Calculated properties

(10-10)-oriented wurtzite ZnTe surface, 14.8 Å film; DFT-PBEsol; electron affinity: 3.58 eV; vs lab value: ZnTe (cubic, F-43m): electron affinity = 3.5 eV